the D019 MoIr3(10-10) surface (14.2 Å film) was studied in GGA-PBEsol, where its density of states within about 0.2 eV of the Fermi level equals 0.759 states/eV per atom.
Within HSE, CsMgZn3P3 (Pmm2) is found to have a hole mass (harmonic mean over directions) of 0.439 m_e.
A Ga-on-Ge substitution in Y5Ge3 (P63/mcm) (1 in 12) was studied in r²SCAN, where its density of states within about 0.4 eV of the Fermi level equals 0.523 states/eV per atom.
Within r2SCAN+rVV10, TiCr2TeS5 (Cm) (remark: doubtful: it includes the strain energy of another functional's geometry) is found to have a formation energy of -1.00 eV per atom.
Within MS-B86bl, FeZn2Al6 (P-62m) is found to have a theoretical band gap of 0.00 eV.
Within B3LYP, a neutral S-on-Mg antisite in BaMg2S3 (Immm) (30-atom cell) is found to have a theoretical widest gap near the Fermi level of 3.226 eV and a theoretical gap between filled and empty levels of 3.226 eV.
A Ba-on-Sr substitution in Sr2Au3Zn4Sn (P-4m2) (12.5% Ba) was studied in r2SCAN+D3(BJ)-ATM, where its density of states within about 0.4 eV of the Fermi level equals 0.421 states/eV per atom.
Within GGA-PBEsol, an Al-on-In substitution in Cr2InSe4 (I41/amd) (1 in 4) is found to have a lattice constant a of 7.579 Å, a lattice constant c of 10.73 Å, a mean distance from the doped site to its 4 nearest neighbours of 2.456 Å and a change in volume per atom of -2.089 %.